## Ge3O8Zn2 (space group Pmn21), (010) facet
r²SCAN results
surface energy γ: 1.02 J m-2

## Bi4CsHf10RhZn3 (space group P4mm)
r²SCAN results
mean atomic volume: 24.8 Å3/atom